C on Si's site with added H near the interface of SiO2 on Si0.75Ge0.25(001) strained to Si, at a depth of 3.5 Å in the Si0.75Ge0.25 from interface 1 by HISS (remark: one site in one model; not checked against measurements) → binding energy (positive if bound) relative to a free H atom (charge 0 before and after) 2.10 eV, binding energy (positive if bound) relative to a free H atom (Fermi level at the VBM of Si0.75Ge0.25) 2.13 eV, binding energy (positive if bound) relative to a free H atom (Fermi level at mid-gap of Si0.75Ge0.25) 2.10 eV, binding energy (positive if bound) relative to a free H atom (Fermi level at the CBM of Si0.75Ge0.25) 2.36 eV
V_O–H complex near the a-Al2O3/β-Ga2O3(-201) interface, 3.1 Å into the a-Al2O3 from interface 1 by HISS (remark: one site in one model; not checked against measurements) → binding energy (positive if bound) relative to a free H atom (charge +1 before and after) 4.00 eV
oxygen vacancy with incorporated hydrogen near the interface between amorphous Al2O3 and the amorphous SiO2 beneath it, 5.2 Å into the a-Al2O3 from interface 1 by HSE06 hybrid DFT (remark: one site in one model; includes a wider rearrangement of the stack; the carrier is trapped on other atoms nearby; not checked against measurements) → binding energy (positive if bound) relative to a free H atom (charge 0 before and after) 2.10 eV
an O vacancy with added H near the interface of SiO2 on Si(001), 0.3 Å into the Si from interface 1 by r2SCAN meta-GGA (remark: one site in one model; not checked against measurements) → binding energy (positive if bound) relative to a free H atom (charge +1 before and after) 4.73 eV, binding energy (positive if bound) relative to a free H atom (Fermi level at the VBM of Si) 1.78 eV, binding energy (positive if bound) relative to a free H atom (Fermi level at mid-gap of Si) 1.40 eV
N_O-H complex near the a-Al2O3/a-InGaZn4O7 interface, 2.2 Å into the a-InGaZn4O7 from interface 1 by HSE06 hybrid DFT (remark: one site in one model; the passivant doesn't stay bonded at the defect; its depth differs with its charge; not checked against measurements) → binding energy (positive if bound) relative to a free H atom (charge +1 before and after) 4.76 eV
O vacancy with added H near the interface of amorphous Al2O3 on SnO(001), at a depth of 2.7 Å in the SnO from interface 1 by r²SCAN+rVV10 (remark: one site in one model; includes a wider rearrangement of the stack; an unsure charge correction; the passivant doesn't stay bonded at the defect; not checked against measurements) → binding energy (positive if bound) relative to a free H atom (charge +1 before and after) 2.44 eV
N_O-H complex near the a-SiO2/a-InGaZnO4 interface, 1.3 Å into the a-InGaZnO4 from interface 1 by HISS (remark: one site in one model; includes a wider rearrangement of the stack; the passivant doesn't stay bonded at the defect; its depth differs with its charge; not checked against measurements) → binding energy (positive if bound) relative to a free H atom (charge +2 before and after) 4.30 eV
O vacancy with added H near the interface of orthorhombic Hf0.5Zr0.5O2(100) on amorphous SiO2, offset 0.7 Å from interface no. 1 toward the interior of the orthorhombic Hf0.5Zr0.5O2 by HISS (remark: one site in one model; the defect moves or rebonds away from this site; the passivant doesn't stay bonded at the defect; its depth differs with its charge; not checked against measurements) → binding energy (positive if bound) relative to a free H atom (charge +2 before and after) 0.58 eV
V_O–H complex near the interface of Al2O3 with As-terminated In0.5Ga0.5As(001), 5.2 Å into amorphous Al2O3 from interface 1, the upper As-terminated In0.5Ga0.5As(001) face against Al2O3 by HISS (remark: one site in one model; a lower structure may be missing; not checked against measurements) → binding energy (positive if bound) relative to a free H atom (Fermi level at the VBM of In0.5Ga0.5As) 2.41 eV, binding energy (positive if bound) relative to a free H atom (Fermi level at mid-gap of In0.5Ga0.5As) 2.83 eV, binding energy (positive if bound) relative to a free H atom (Fermi level at the CBM of In0.5Ga0.5As) 3.25 eV
Si on Ga's site with added H near the interface of Si3N4 on the polar faces of GaN, in the GaN, 5.9 Å away from interface 1 with Si3N4, gallium face (0001) by HSE06 hybrid DFT (remark: one site in one model; not checked against measurements) → binding energy (positive if bound) relative to a free H atom (Fermi level at the CBM of GaN) 1.14 eV
indium vacancy with incorporated hydrogen near the interface between amorphous HfO2 and the amorphous In2O3 beneath it, 0.8 Å into the a-In2O3 from interface 1 by HISS (remark: one site in one model; not checked against measurements) → binding energy (positive if bound) relative to a free H atom (charge +1 before and after) 4.26 eV, binding energy (positive if bound) relative to a free H atom (charge -1 before and after) 4.66 eV, binding energy (positive if bound) relative to a free H atom (charge -2 before and after) 5.36 eV, binding energy (positive if bound) relative to a free H atom (Fermi level at the CBM of amorphous In2O3) 3.96 eV
regular As-As bond + H, near the Al2O3/GaAs(001) interface, As-terminated, d = 1.0 Å into GaAs, interface 1: upper As-term. GaAs(001)/Al2O3 by HSE06 hybrid DFT (remark: one site in one model; not checked against measurements) → binding energy (positive if bound) relative to a free H atom (charge 0 before and after) 1.51 eV, binding energy (positive if bound) relative to a free H atom (charge -1 before and after) 2.87 eV, binding energy (positive if bound) relative to a free H atom (Fermi level at mid-gap of GaAs) 1.96 eV, binding energy (positive if bound) relative to a free H atom (Fermi level at the CBM of GaAs) 2.58 eV